DFT results

| Crystal | Symmetry | System | Theory | Result |
|---|---|---|---|---|
| CoAg | R-3m | (11-20) surface, 6.8 Å film | DFT-PBE | work function φ 4.27 eV |
| AuK₃Ge₄ | Pmmn | - | HSE06@PBE | calculated direct gap Eg,dir 1.252 eV |